Computed values

| compound | symmetry | functional | remark | formation energy from the elements [eV per atom] |
|---|---|---|---|---|
| hexagonal CdNiTi | P-62m | optB86b-vdW | doubtful: it includes the strain energy of another functional's geometry | -0.1 |